| compound | case | functional | remark | IP_ad [eV] |
|---|---|---|---|---|
| gaseous Ga(NiPr2) | name: (diisopropylamido)gallium | ωB97M-V//ωB97X-D3(BJ) | not checked against measurements | 7.10 |